DFT (PBEsol) predicts that Cu ad-cluster of 2 atoms on Si(111) with full H termination, one H to each top Si atom (most stable cluster geometry obtained, surface reaction not included) (remark: the same calculation in r2SCAN+rVV10 missed its lab check; rests on an intact structure that is metastable against reacting with the surface) has an energy per atom above the bulk-metal reference of 1.89 eV and a mean adsorption energy per atom relative to free atoms (positive = exothermic) of 2.18 eV.

r2SCAN+rVV10 predicts that a supported W5 cluster on CH3-modified SiO2(101) (α-cristobalite phase, Si-CH3 density 4.9 nm⁻²) (most stable cluster geometry obtained, surface reaction not included) (remark: this method missed its lab check) has an energy per atom above the bulk-metal reference of 4.19 eV and a mean adsorption energy per atom relative to free atoms (positive = exothermic) of 4.16 eV.

DFT (PBEsol) gives a 2-atom Mo nanocluster on β-Si3N4(10-10) whose surface holds 4.5 NH2 and 4.5 NH per nm² (most stable cluster geometry obtained, surface reaction not included) (remark: the same calculation in r2SCAN+rVV10 missed its lab check; may include a change of the surface itself) an energy per atom above the bulk-metal reference of 3.92 eV and a mean adsorption energy per atom relative to free atoms (positive = exothermic) of 3.20 eV.

RPBE gives gold cluster (n = 5) on a bare TiN(111) substrate with an titanium-terminated surface (most stable cluster geometry obtained, surface reaction not included) (remark: the same calculation in r2SCAN+rVV10 missed its lab check; the slab's magnetism may be an artefact) an energy per atom above the bulk-metal reference of -1.07 eV, a mean adsorption energy per atom relative to free atoms (positive = exothermic) of 3.53 eV and a fragmentation energy into adsorbed clusters of 3 and 2 atoms of -0.17 eV.